Calculated properties

DFT-r2SCAN run on triclinic Ga₃As₃Te₄Se₂ in P1̄, no. 2 finished: lowest optical phonon at the zone centre (negative if imaginary) = -93.42 cm⁻¹